Q: What does HSE06@PBE give for O on the F site (O(F)) in Ca3F8Sr (space group Pm-3m, #221) (with 12.5% oxygen)?
A: The computed largest gap near EF is 4.142 eV, the computed energy of the lowest unoccupied state relative to the highest occupied state is 2.947 eV, the net spin magnetic moment per cell is 1 Bohr magnetons and the max. atomic spin moment ms is 0.495 Bohr magnetons.

Task: estimate the LDA result for F on the O site (F(O)) (next to 2 Hf and 1 Nb) in Hf2NbO8Ti (space group C2/m, #12) (with 3.12% fluorine).
Answer: a 9.485 Å, lattice parameter b 6.172 Å, c lattice constant 4.739 Å, mean dopant-site bond length (CN = 3) 2.157 Å and atomic volume change ΔΩ/Ω0 0.502 %

In the lab, bulk CsCl (CsCl type, Pm-3m) shows a band gap of 8.3 eV (mostly low-temperature values).
Task: estimate the HSE06 result for the (0 0 1) surface plane of rock-salt caesium chloride (t_film = 3.5 Å).
Answer: computed direct gap Eg,dir 5.451 eV

Q: What does PBEsol give for a (001) film of CoPt (about 9 Å thick ({10-10} on the underlying hexagonal axes), with Si for the outermost Pt) (remark: doubtful)?
A: The density of electronic states g(E) within roughly 0.2 eV on either side of the Fermi level is 1.154 states/eV per atom.

Q: What does HSE06 give for Mg3ZnO4 (space group Pm-3m)?
A: The computed band gap is 4.14 eV.

Task: estimate the LDA result for a film, in (100) orientation, of tin antimonide (slab thickness of about 9 Å).
Answer: computed band gap 0.00 eV

Q: What does SevenNet-0 (machine-learned potential) give for P on the O site (P(O)) (site 2 of 4) in CdO4Zn3 (space group P3m1, #156) (1 in every 16 substituted)?
A: The substitutional energy is 3.76 eV.

Q: What does PET-OMat-S (machine-learned potential) give for Cd12S2Se9Te (space group Cm, #8)?
A: The atomic volume is 29.7 Å³ per atom.